With r2SCAN+rVV10, we obtain for Co(i) in 2H-WSe2 a shortest Co–Se bond length, q = +1 of 2.26 Å and a shortest Co–Se bond length, q = 0 of 2.22 Å.

With r2SCAN+rVV10, we obtain for Co(Ge) in alpha-GeSe (No. 62) (remark: this charge state isn't settled) a shortest Co–Se bond length, q = 0 of 2.40 Å and an off-center displacement of Co (charge state 0) of 0.67 Å.